Computed values

r2SCAN+rVV10 predicts that a (0001)-oriented ordered PtTe1.5S0.5 surface [#164] has a workfunction of 4.41 eV.

Experimentally, Si3W5 (I4/mcm) has a density of 14.4 g/cm³ (298 K). r2SCAN meta-GGA gives Si3W5 [#129] a mass density of 14.35 g/cm3, a formation energy ΔEcp relative to the most competing phases of 24 meV per atom, a cohesive energy Ec of 6.88 eV/atom and a density of states at the Fermi level of 0.31 per eV per atom.

DFT-LDA predicts that the (11-20) surface of Sc2ZrWRu4 [R-3m] has a surface energy σ of 2.55 J/m².

r2SCAN meta-GGA predicts that Al2Ni [#225] has a mass density of 4.17 g/cm3, a cohesive energy Ec of 4.39 eV/atom and a density of states at the Fermi level of 0.415 per eV per atom.

r2SCAN meta-GGA predicts that Al9Ba2 [#167] has a transport spin polarization (negative if minority spins dominate) of 0.00 %, an ωp,min over all directions of 2.95 eV, a maximum directional plasma frequency ωp,max of 4.67 eV, a resistivity–mean free path product of 26.7 10⁻¹⁶ Ω m², a best-axis resistivity scaling figure of merit ρ0 × λ of 17.1 10⁻¹⁶ Ω m² and a resistivity × electron MFP, worst axis of 37.1 10⁻¹⁶ Ω m².

PET-MAD corrected by r2SCAN, by classical dynamics predicts that O4PaY [#141] (element: O, temperature: 1200, vacancies: 2) has a log10 of the O tracer diffusion coefficient (or its upper bound) at 1200 K with 2% O vacancies, from MD with a DFT-corrected potential of -6.34 cm²/s, a log O-ion conductivity (or upper bound) at 1200 K with 2% O vacancies of -0.73 log₁₀ of S/cm and an Ea for O diffusion (2% O-site vacancies, DFT-corrected MLIP-MD) of 0.46 eV.

optB86b-vdW predicts that Nb3Si2Se4S2F6 [P3] has a mass density of 4.28 g/cm3, a formation energy ΔEcp relative to the most competing phases of 51 meV per atom and a density of states at the Fermi level of 0.34 per eV per atom.

HSE06 hybrid DFT gives Ca3ErLiO5 [#9] (remark: 4f levels left out) a calculated smallest valence-to-conduction band separation at the same k-point of 5.73 eV.

r2SCAN+rVV10 predicts that AsSn2Te [#166] has a magnetization M of 0.00 μ_B/atom.

r2SCAN meta-GGA predicts that AlHN4ThY2 [#140] has a magnetization M of 0.00 μ_B/atom.

r2SCAN meta-GGA gives the (001) surface of Si4O7S2 [C2] a surface energy σ of 1.21 J/m².

When ZrO2 (phase not stated) is measured, the electronic permittivity is 4.8 (from refractive index squared). r2SCAN meta-GGA predicts that rutile-type ZrO2 [P42/mnm] has a r2SCAN electronic dielectric constant of 4.67.

DFT (PBEsol) gives Bi2NiY5 [#62] a heat of formation of -0.65 eV/atom.

an optimally tuned hybrid (PBE-based, with a spin-orbit correction) predicts that NbO4Tl3 [#31] has a calculated lowest direct band gap minus fundamental band gap from the optimally tuned hybrid of 0.70 eV.

HSE06 hybrid DFT predicts that Al3Ga2LiO8 [#212] has a calculated bandgap energy of 5.91 eV.

HSE06 hybrid DFT gives KS4SiY [#4] a calculated bandgap energy of 3.82 eV.

r2SCAN+U gives Ba4CaFe6LaO16 [#123] a heat of formation of -2.43 eV/atom.

HSE06 hybrid DFT predicts that FLi2O2Sc [#59] has a calculated bandgap energy of 6.19 eV.

r2SCAN+rVV10 predicts that the (010) surface of Li16Zn8Al16Se37S2 [P1] has a surface energy σ of 0.64 J/m².

r2SCAN meta-GGA gives a (21-30)-oriented AsBa4CuS3 surface [#194] a surface energy σ of 0.72 J/m².

r2SCAN+U predicts that Fe7O16Si4Zn [#14] has a magnetization M of 0.00 μ_B/atom.

r2SCAN meta-GGA gives Ti2Al5Ge [Cmmm] a mass density of 4.05 g/cm3, a formation energy ΔEcp relative to the most competing phases of 6 meV per atom, a cohesive energy Ec of 4.32 eV/atom and a density of states at the Fermi level of 0.27 per eV per atom.

r2SCAN meta-GGA gives C5Nb5Sc2 [#2] a shear modulus of 125 GPa and a Young's modulus of 310 GPa.

r2SCAN+U predicts that Co2Fe3Li3O8 [#229] has a maximum local moment m_max of 3.95 μ_B and a saturation magnetization of 0.00 T.

r2SCAN meta-GGA gives AlCo4Mn2Sb [#141] a heat of formation of -0.28 eV/atom.

Experimentally, S2Sn (CdI2 type (C6), P-3m1) has a smallest direct gap of 2.88 eV (direct transition, optical absorption). HSE06 hybrid DFT gives S2Sn [#165] a calculated smallest valence-to-conduction band separation at the same k-point of 2.42 eV.

r2SCAN meta-GGA gives In2MgNi [#63] a magnetization M of 0.00 μ_B/atom.

r2SCAN+rVV10 predicts that NaPSn [#156] has a magnetization M of 0.00 μ_B/atom.

r2SCAN+rVV10 predicts that the (010) surface of Cd3(SH)S2Cl [Pmn21] has an electron affinity (semilocal DFT) of 4.27 eV and a semi-local DFT ionization potential (IP) of 6.47 eV.

r2SCAN+U gives As2FeNaO7 [#14] a volume per atom of 12.9 Å³ per atom.

r2SCAN+U predicts that GaO4V [#152] has a mass density of 3.31 g/cm3 and a formation energy ΔEcp relative to the most competing phases of 20 meV per atom.

In experiments on Si2W (I4/mmm), the work function is 4.7 eV (approximate mid-value of reported values). r2SCAN meta-GGA predicts that a (13-1)-oriented Si2W surface [#15] has a workfunction of 4.77 eV.